Simulation summary

1. amorphous InGaZnO4 (cooled at 270 K/ps), O atom (bonded to 3 In and 1 Zn; 2.59 Å from the defect) at an O vacancy (charge +2; the missing O was bonded to 1 In and 2 Ga; nearest metals Ga at 1.6 Å, Ga at 2.1 Å, In at 2.3 Å, In at 3.3 Å and Zn at 3.6 Å): DFT-r2SCAN (remark: not checked against measurements; a learned potential made the glass; includes a lasting rearrangement of the glass; without the cell's charged background, about 0.2 eV higher per unit of positive charge; with the core hole its sign may differ) O 1s binding energy shift in the initial-state approximation, relative to the O mean in the pristine film -0.22 eV, initial-state O 1s core-level binding energy shift relative to the same atom in the defect-free structure 0.13 eV